Computed values

Calculations on SnBa5S6 (C2/m) (-3% biaxial strain in the (100) plane) with HSE06 hybrid DFT yield a calculated band gap of 2.45 eV. Calculations on Li5HCl4 (I4/mmm) (+2% uniaxial strain along [110]) with r2SCAN meta-GGA yield a calculated band gap of 5.23 eV.